DFT results

With r²SCAN, we obtain for Nb2OsPtSn2 [I-42d] a quadrupole coupling size (Os) of 50.3 MHz and a highest NQR line (Os) of 25.2 MHz.
With r²SCAN, we obtain for CrNi6Ir [I4/mmm] a quadrupole coupling size (Ir) of 233 MHz and a highest NQR line (Ir) of 117 MHz.
Calculations on ordered Y₂In₀.₅Ga₀.₅ [#11] with r²SCAN yield a quadrupole coupling size (Ga) of 21.8 MHz and a highest NQR line (Ga) of 12.5 MHz.
Calculations on Ni2IrPt [R-3m] with r²SCAN yield a quadrupole coupling size (Ir) of 143 MHz, a highest NQR line (Ir) of 71.7 MHz, a field gradient Vzz (Pt) of 4.18 ×10²¹ V/m² and a field gradient's asymmetry (Pt) of 0.00.
Calculations on Ir₂VTi₃ [#47] with r²SCAN yield a quadrupole coupling size (Ir) of 311 MHz and a highest NQR line (Ir) of 174 MHz.
Calculations on AuNi₂Si₄ [#166] with r²SCAN yield a quadrupole coupling size (Au) of 384 MHz and a highest NQR line (Au) of 192 MHz.
Calculations on IrMg₂H₅ [#107] with r²SCAN yield a quadrupole coupling size (Ir) of 96.8 MHz and a highest NQR line (Ir) of 48.4 MHz.
With r²SCAN, we obtain for ZrIr4Zn2Sn [P4/mmm] a quadrupole coupling size (Ir) of 300 MHz and a highest NQR line (Ir) of 150 MHz.
With r²SCAN, we obtain for La2Pt4AuGa3 [P-4m2] a quadrupole coupling size (Au) of 34.6 MHz and a highest NQR line (Au) of 17.3 MHz.
With r2SCAN+rVV10, we obtain for HgBiN [#12] a quadrupole coupling size (Hg) of 429 MHz and a highest NQR line (Hg) of 215 MHz.
Calculations on BiIr₂Y₅ [#140] with r²SCAN yield a quadrupole coupling size (Bi) of 9.93 MHz and a highest NQR line (Bi) of 1.65 MHz.
Calculations on Ti3CrIr2 [Cmmm] with r²SCAN yield a quadrupole coupling size (Ir) of 280 MHz and a highest NQR line (Ir) of 140 MHz.
With r2SCAN+rVV10, we obtain for NaOsH2Br8 [C2/m] a quadrupole coupling size (Os) of 141 MHz and a highest NQR line (Os) of 76.9 MHz.
Calculations on Zn₂Au₆Ca [#191] with r²SCAN yield a quadrupole coupling size (Au) of 302 MHz and a highest NQR line (Au) of 152 MHz.
Calculations on MnHgRbBr₅ [#15] with r2SCAN+U+rVV10 yield a quadrupole coupling size (Hg) of 194 MHz and a highest NQR line (Hg) of 99.1 MHz.
Calculations on IrZrP [#62] with r²SCAN yield a quadrupole coupling size (Ir) of 71.6 MHz and a highest NQR line (Ir) of 35.8 MHz.